Simulation summary

IrPTe [Pbca] by DD-RSH-CAM with spin-orbit coupling => computed excess of the least direct gap over the band gap by DD-RSH-CAM 0.06 eV
Li2CdCl4 [Imma] by DD-RSH-CAM with spin-orbit coupling => computed excess of the least direct gap over the band gap by DD-RSH-CAM 0.00 eV
BaTl2F4 [I4/mmm] by DD-RSH-CAM with spin-orbit coupling => computed excess of the least direct gap over the band gap by DD-RSH-CAM 0.86 eV
ZnAlAsSe [R3m] by DD-RSH-CAM with spin-orbit coupling => computed excess of the least direct gap over the band gap by DD-RSH-CAM 0.00 eV
LaCsSe2 [R-3m] by DD-RSH-CAM with spin-orbit coupling => computed excess of the least direct gap over the band gap by DD-RSH-CAM 0.35 eV
Pb2ZnTeO6 [Fm-3m] by DD-RSH-CAM with spin-orbit coupling => computed excess of the least direct gap over the band gap by DD-RSH-CAM 0.57 eV
ZnBaBr4 [I41/a] by DD-RSH-CAM with spin-orbit coupling => computed excess of the least direct gap over the band gap by DD-RSH-CAM 0.00 eV
K2NiF4-type CdCs2Cl4 [I4/mmm] by DD-RSH-CAM with spin-orbit coupling => computed excess of the least direct gap over the band gap by DD-RSH-CAM 0.38 eV
PbCd2Br6 [R-3m] by DD-RSH-CAM with spin-orbit coupling => computed excess of the least direct gap over the band gap by DD-RSH-CAM 0.09 eV
Li4TeI2 [P-3m1] by DD-RSH-CAM with spin-orbit coupling => computed excess of the least direct gap over the band gap by DD-RSH-CAM 0.24 eV
beta-VLi3O4 by DD-RSH-CAM => computed excess of the least direct gap over the band gap by DD-RSH-CAM 0.07 eV
LiAlS2 [P1] by DD-RSH-CAM => computed excess of the least direct gap over the band gap by DD-RSH-CAM 0.03 eV
Sc2ZnS4 [Fd-3m] by DD-RSH-CAM with spin-orbit coupling => computed excess of the least direct gap over the band gap by DD-RSH-CAM 0.00 eV
Zn3Tl2S4 [P-4m2] by DD-RSH-CAM with spin-orbit coupling => computed excess of the least direct gap over the band gap by DD-RSH-CAM 0.42 eV
TlCsF2 [P21/m] by DD-RSH-CAM with spin-orbit coupling => computed excess of the least direct gap over the band gap by DD-RSH-CAM 0.30 eV
Mg2Ca3Sb2Te2 [R-3m] by DD-RSH-CAM with spin-orbit coupling => computed excess of the least direct gap over the band gap by DD-RSH-CAM 0.92 eV
KI [Fm-3m] by DD-RSH-CAM with spin-orbit coupling => computed excess of the least direct gap over the band gap by DD-RSH-CAM 0.00 eV
BaHF [Pnma] by DD-RSH-CAM with spin-orbit coupling => computed excess of the least direct gap over the band gap by DD-RSH-CAM 0.23 eV
SnKCl3 [P212121] by DD-RSH-CAM with spin-orbit coupling => computed excess of the least direct gap over the band gap by DD-RSH-CAM 0.29 eV
Mg2CaCl6 [R-3] by DD-RSH-CAM => computed excess of the least direct gap over the band gap by DD-RSH-CAM 0.00 eV
ordered Mg0.5Zn0.5S [I-42d] by DD-RSH-CAM with spin-orbit coupling => computed excess of the least direct gap over the band gap by DD-RSH-CAM 0.00 eV
NaLiCl2 [R-3m] by DD-RSH-CAM => computed excess of the least direct gap over the band gap by DD-RSH-CAM 0.00 eV
ZnSe [P4/nmm] by DD-RSH-CAM with spin-orbit coupling => computed excess of the least direct gap over the band gap by DD-RSH-CAM 0.00 eV
chalcopyrite CuAlS2 [I-42d] by DD-RSH-CAM with spin-orbit coupling => computed excess of the least direct gap over the band gap by DD-RSH-CAM 0.00 eV
elpasolite BiNaCs2Cl6 by DD-RSH-CAM with spin-orbit coupling => computed excess of the least direct gap over the band gap by DD-RSH-CAM 0.34 eV